ScZr2Ru3 [P-3m1, #164]
functional: r2SCAN
imaginary part of the dielectric constant due to interband transitions at 3 eV: 19
imaginary part of the dielectric constant due to interband transitions at 5 eV: 13

AgPdPt2O6 [Cmmm, #65]
functional: r2SCAN
imaginary part of the dielectric constant due to interband transitions at 3 eV: 8.3
imaginary part of the dielectric constant due to interband transitions at 5 eV: 4.7